With hybrid DFT (HSE06), we obtain for Mn<sub>2</sub>V<sub>3</sub>O<sub>8</sub> (space group No. 12) a theoretical minimum direct band gap of 2.04 eV.

With hybrid DFT (HSE06), we obtain for In<sub>2</sub>Mo<sub>3</sub>O<sub>12</sub> (space group No. 60) a theoretical minimum direct band gap of 5.52 eV.